First-principles data

Within DFT-r2SCAN, YRuVO6 [C2, no. 5] is found to have a crystallographic density D_x of 5.25 g/cm^3, an E_compound − E_competing phases of 156 meV per atom and an atomization energy per atom of 6.01 eV per atom.